- Ga2 Ni1 Tb1 (space group Cmcm): DFT (PBE) enthalpy of formation -0.65 eV/atom
- K3 O3 Pr1 (space group C2/m): r2SCAN meta-GGA enthalpy of formation -1.98 eV/atom
- Co1 Fe4 Ga1 O8 (space group R3m): r2SCAN+U enthalpy of formation -1.68 eV/atom
- Al1 O6 Ta1 Ti1 (space group P4_2nm): r2SCAN meta-GGA enthalpy of formation -3.22 eV/atom